Crystal & Symmetry & Functional & Result \\
\hline
Ca2NBr & R-3m & r²SCAN & mean phonon frequency (Ca) 205 cm-1; mean phonon frequency (N) 359 cm-1; mean phonon frequency (Br) 108 cm-1 \\
ScNiSn & Pnma & r²SCAN & mean phonon frequency (Sc) 179 cm-1; mean phonon frequency (Ni) 162 cm-1; mean phonon frequency (Sn) 139 cm-1 \\
aluminum selenide & Imm2 & r²SCAN+rVV10 & mean phonon frequency (Al) 313 cm-1; mean phonon frequency (Se) 146 cm-1 \\
Cr₄CoNiS₈ & F4̄3m & r²SCAN & mean phonon frequency 249 cm-1; Debye temperature of the mean phonon frequency 478 K; widest phonon gap 8 cm-1; zero point energy 46.3 meV/atom; isochoric specific heat at 298 K 0.527 J/(g K) \\
cadmium sulfide & P6₃mc & r²SCAN+rVV10 & mean phonon frequency (Cd) 100 cm-1; mean phonon frequency (S) 249 cm-1 \\
La2MgIrO6 & P21/c & r²SCAN & mean phonon frequency 318 cm-1; Debye temperature of the mean phonon frequency 609 K; widest phonon gap 57 cm-1; zero point energy 59.1 meV/atom; isochoric specific heat at 298 K 0.339 J/(g K) \\
Na₂LuMoO₈P & Ibca & r²SCAN & mean phonon frequency (Na) 144 cm-1; mean phonon frequency (Lu) 138 cm-1; mean phonon frequency (Mo) 288 cm-1; mean phonon frequency (P) 653 cm-1; mean phonon frequency (O) 468 cm-1 \\
Pt₅Se₄ & P2₁/c & r²SCAN & mean phonon frequency (Pt) 129 cm-1; mean phonon frequency (Se) 195 cm-1 \\
Bi₅Gd₃O₁₂ & I4̄3m & r²SCAN & mean phonon frequency (Gd) 126 cm-1; mean phonon frequency (Bi) 118 cm-1; mean phonon frequency (O) 382 cm-1 \\
Nb₃SeI₃Br₄ & P3m1 & r²SCAN+rVV10 & mean phonon frequency (Nb) 196 cm-1; mean phonon frequency (Se) 188 cm-1; mean phonon frequency (I) 103 cm-1; mean phonon frequency (Br) 131 cm-1 \\
Cr₃In₂F₈ & P1̄ & r²SCAN+U+rVV10 & mean phonon frequency (In) 77 cm-1; mean phonon frequency (Cr) 243 cm-1; mean phonon frequency (F) 270 cm-1 \\
ZnMgSeS & P3m1 & r²SCAN & mean phonon frequency (Mg) 256 cm-1; mean phonon frequency (Zn) 144 cm-1; mean phonon frequency (Se) 152 cm-1; mean phonon frequency (S) 248 cm-1 \\
In₂CaTe₄ & I422 & r²SCAN+rVV10 & mean phonon frequency (Ca) 90 cm-1; mean phonon frequency (In) 117 cm-1; mean phonon frequency (Te) 93 cm-1 \\
SnCaO₂S & P4mm & r²SCAN & mean phonon frequency (Ca) 213 cm-1; mean phonon frequency (Sn) 193 cm-1; mean phonon frequency (O) 427 cm-1; mean phonon frequency (S) 227 cm-1 \\
Ga₂InN₃ & Cmc2₁ & r²SCAN & mean phonon frequency (In) 164 cm-1; mean phonon frequency (Ga) 238 cm-1; mean phonon frequency (N) 566 cm-1 \\
calcium oxide & P6₃/mmc & r²SCAN & mean phonon frequency (Ca) 241 cm-1; mean phonon frequency (O) 348 cm-1 \\